DFT results

Task: estimate the the RPA on formation and cohesion (on r2SCAN's orbitals) result for Ti2W3Pt in P4/mmm (remark: from hcp Ti).
Answer: ACFDT-RPA formation energy -0.35 eV/atom

Q: What does r2SCAN give for SrCaMoTe₄ in P2/m?
A: The V/N is 33 Å3/atom.

Task: estimate the r2SCAN+rVV10 result for VCu₃P₂ in P4₂/mcm.
Answer: ΔEf -0.3 eV/atom

Task: estimate the r2SCAN+rVV10 result for Pt₃P₄ in P1.
Answer: ΔEf -0.7 eV/atom

Task: estimate the r2SCAN result for BaLa₅Ir₃ in C2/m (remark: the magnetic order is undecided).
Answer: largest local moment 0.09 μ_B and unsigned degree of spin polarisation at EF 12 %

Task: estimate the r2SCAN result for La₂FeTiSiN₃ in P4/nmm (no spin).
Answer: V/N 15 Å3/atom

Q: What does r2SCAN give for Ta₂₁Os₈C₁₈ in P3̄?
A: The calculated E_gap is 0.0 eV.

Q: What does r2SCAN give for Ru₂Si in Pnma (no spin)?
A: The ΔEf is -0.4 eV/atom.

Q: What does r2SCAN+rVV10 give for CuMgZnInSe₄ in I4̄?
A: The calculated smallest direct gap is 0.95 eV.

Task: estimate the r2SCAN result for LaAlZrO₅ in C2.
Answer: calculated E_gap 3.5 eV

Q: What does r2SCAN give for Ta₁₃Ir₁₂Cu₂ in I4/mmm?
A: The calculated E_gap is 0.0 eV.

Task: estimate the r2SCAN+D4 result for SbAs in R-3m.
Answer: V/N 28 Å3/atom

Q: What does r2SCAN give for CoPt₄Al₃ in I4/mmm?
A: The largest local moment is 1.87 μ_B, the saturation magnetic polarisation Js is 0.00 T, the unsigned degree of spin polarisation at EF is 0.00 % and the energy of the lowest non-ferromagnetic order relative to the ferromagnetic state is -123 meV per magnetic atom.

Task: estimate the r2SCAN result for a (101̄0)-oriented Mn₃Zn₂Ga surface in P3̄m1.
Answer: electron work function 4.1 eV

Q: What does r2SCAN give for Sr₂CaSi₂O₇ in P4̄2₁m?
A: The V/N is 15 Å3/atom.

Q: What does HSE06 give for Mn2O3 in Pbca?
A: The calculated smallest direct gap is 2.26 eV and the volumetric mass density is 5.03 g cm⁻³.
As measured, Mn2O3 (Pbca) has a density of 4.89 g/cm³ (α, 298 K). As measured, Mn2O3 (ζ, perovskite, P-1) has a band gap of 0.45 eV (direct).